wurtzite AlN alloyed with Zn and Si at 25% and 25% of the cation sites, respectively, stress-free, Al24Zn12Si12N48 SQS supercell, one configuration, monodomain by DFT (LDA) (remark: not checked against measurements) => stiffness tensor element c11 372 GPa, stiffness tensor element c12 141 GPa, stiffness tensor element c13 113 GPa, stiffness tensor element c33 395 GPa, stiffness tensor element c44 102 GPa